First-principles data

intermediate of HF/H3O⁺-mediated Ge-Si bond scission in GeH2(SiH3)-SiH3, a cluster model of SiGe, in aqueous solution, 3 further explicit waters, etchant at 1 mol/L, its parts already together, dissociative path; at this point: with the bond broken and nothing in its place
functional: B3LYP-D4/C-PCM
r(Ge–Si_leaving): 3.037 Å